Calculated properties

antipolar orthorhombic (Pbca) HfO2 (clamped to the polar phase's (111) plane at 0% biaxial strain, in its own lowest orientation) was studied in r²SCAN+rVV10 (remark: not checked against measurements), where its total energy relative to the ferroelectric orthorhombic (Pca2_1) film equals -19.1 meV per formula unit.

Within DFT-PBEsol, tetragonal (P42/nmc) HfO2 with Ba on 3.12% of the cation sites and compensating vacancies on 1.56% of the O sites (clamped to the polar phase's (001) plane at +2% biaxial strain, in its own lowest orientation, one quasi-random Hf31BaO63 cell) (remark: the same calculation in r2SCAN+rVV10 missed its lab check; the tetragonal cell is distorted, and is tetragonal only on average) is found to have a total energy relative to the ferroelectric orthorhombic (Pca2_1) film of 68.8 meV per formula unit.

Within DFT-PBEsol, polar o-ZrO2 with 3.12% of the cations replaced by Sr and 1.56% of the O sites left vacant as compensation (+3% biaxial strain relative to the polar phase's (111) plane, lowest-energy orientation for this phase, one Zr31SrO63 SQS cell) (remark: not checked against measurements) is found to have a total energy relative to the ferroelectric orthorhombic (Pca2_1) film of 0.0 meV per formula unit.

polar orthorhombic (Pca21) Hf0.5Zr0.5O2 with Sc on 6.25% of the cation sites and compensating vacancies on 1.56% of the O sites (clamped to the polar phase's (111) plane at -2% biaxial strain, in its own lowest orientation, one quasi-random Hf15Zr15Sc2O63 cell) was studied in r²SCAN+rVV10 (remark: not checked against measurements), where its total energy relative to the ferroelectric orthorhombic (Pca2_1) film equals -1.0 meV per formula unit.